Calculated properties

Formula & System & Method & Remark & Sphere-projected s population difference for the same atom (defective minus defect-free) \\
\hline
amorphous InZnO_x (In/Zn = 5/1) & In atom (with a share of the trapped electrons; neighbours O at 2.20, 2.21, 2.23, 2.25 and 2.25 Å; nearest metal In at 2.78 Å; 2.31 Å from the defect) at interstitial H (charge -1; as a hydroxyl; nearest metals Zn at 2.2 Å, In at 2.3 Å, In at 2.6 Å, In at 2.8 Å and In at 3.4 Å) & r2SCAN & a learned potential made the glass; it may ionize in a larger cell; metals trap two of the electrons, and in HSE06 such forms are almost never as stable as charge +1 & 0.06 \\